DFT results

Crystal & Symmetry & Case & Functional & Remark & Result & measured \\
\hline
LaCuSbO & P4/nmm & - & MACE-MPA-0 (machine-learned potential) & - & volume 20 Å³ per atom & - \\
BiSb$_{3}$SeTe$_{5}$ & Cm & two-dimensional (2D) nanosheet, 2 layers & PET-OMat-S+D3(BJ) (machine-learned potential) & - & cleavage energy 0.4 J/m² & - \\
Al$_{2}$O$_{3}$ & R-3 & Ge atom occupying an Al lattice site (site 2 of 3), 6.25% Ge & DFT-PBEsol & - & net spin moment of the cell 0.998 μB; largest spin moment on one atom 0.284 μB & - \\
ilmenite-type ZnGeO3 & R-3 & neutral Ge vacancy, 40-atom cell, from the pure elements & SevenNet-0 (machine-learned potential) & - & formation energy 9.7 eV & - \\
ordered W$_{0.75}$Mo$_{0.25}$Si$_{2}$ & P2/m & neutral W vacancy (site 1 of 2), 24-atom cell & rev-vdW-DF2 & - & density of states within about 0.4 eV of the Fermi level 0.144 states/eV per atom & - \\
Hf2V2CN3 & C2/m & (010) surface, 6.1 Å film & DFT-r2SCAN & - & work function 3.6 eV & - \\
Ga5P2As3 & Imm2 & - & DFT (LDA) & doubtful: it includes the strain energy of another functional's geometry & formation energy -0.3 eV per atom & - \\
tetragonal ZrO$_{2}$ & - & (100) face, 5.4 Å film & DFT-r2SCAN & - & surface energy 1.9 J/m² & ZrO2 (tetragonal, P42/nmc): mean surface energy = 0.9 J/m² (nanostructure, surface enthalpy, nanocrystalline samples, area from XRD crystallite size, oxide melt solution calorimetry) \\
antifluorite Mg$_{2}$Ge & Fm-3m & - & DFT (LDA) & - & bulk modulus 58 GPa & bulk modulus = 54.6 GPa (Voigt average from measured stiffnesses) \\
MgTaNbO$_{6}$ & P-42$_{1}$m & (101) face, 8.4 Å film & DFT-PBEsol & - & calculated band gap 2.9 eV & - \\
Pd$_{4}$Ni$_{2}$Si$_{3}$ & Amm2 & - & DFT-r2SCAN & - & density of states within about 0.2 eV of the Fermi level 0.222 states/eV per atom & - \\
InN & F-43m & (110) face, 7.1 Å film & DFT-r2SCAN & - & electron affinity 4.6 eV & InN (P63mc): electron affinity = 5.8 eV (approximate) \\
ordered PbSe$_{0.6}$Te$_{0.4}$ & C2/m & neutral Cu interstitial, 30-atom cell, from the pure elements & DFT-r2SCAN & doubtful: it includes the strain energy of another functional's geometry & formation energy 1.5 eV & - \\
Hf$_{3}$As$_{2}$S$_{3}$ & P-62m & neutral Hf vacancy, 24-atom cell & r2SCAN+SOC & doubtful: the average over energy may be far from the value at the Fermi level itself, and can even change the other way & density of states within about 0.4 eV of the Fermi level 0.103 states/eV per atom & - \\
Cu$_{6}$Br$_{2}$FI$_{3}$ & P31m & - & SevenNet-0 (machine-learned potential) & - & formation energy -0.4 eV per atom & - \\
L11 NiCu & - & (10-10) face, 3.6 Å film & vdW-DF-C09 & - & density of states within about 0.2 eV of the Fermi level 1.472 states/eV per atom & - \\
TiFeSb & - & (110) film, about 8 Å thick & DFT (LDA) & - & net magnetic moment 0.2 μB per atom & - \\
Ga3AlAsP2Sb & Pmm2 & - & HSE06@PBE & - & calculated band gap 1.2 eV & - \\
ordered In$_{0.75}$Ga$_{0.25}$N & Cm & - & DFT-r2SCAN & - & lattice constant a 11.20 Å; lattice constant b 6.916 Å; lattice constant c 8.191 Å; density 6.733 g/cm³; mean distance to the nearest neighbour 2.043 Å; β of the conventional cell 133.0 ° & - \\
Hg$_{3}$Zn$_{3}$S$_{5}$Se & P3m1 & B atom occupying a Zn lattice site (site 3 of 3), 1 in 9 & DFT-PBEsol & - & lattice constant a 3.951 Å; lattice constant c 19.89 Å; mean distance from the doped site to its 4 nearest neighbours 1.991 Å; change in volume per atom -1.501 % & - \\
ordered Sn$_{0.5}$Ge$_{0.5}$ & Iba2 & - & GFN1-xTB (tight binding) & - & energy of mixing from Sn and Ge in the Ia-3 structure -272.1 meV/atom & - \\
HfZrO4 & Pmmn & (100) surface, 7.1 Å film & DFT-PBE & - & electron affinity 2.4 eV & - \\
WGeSi & Amm2 & neutral W on the Ge site (next to 2 Ge, 3 Si and 5 W), 24-atom cell, from the pure elements & DFT-PBEsol & - & formation energy 2.6 eV & - \\
spinel GeNi$_{2}$O$_{4}$ & - & - & DFT-PBE & - & volume 10 Å³ per atom & - \\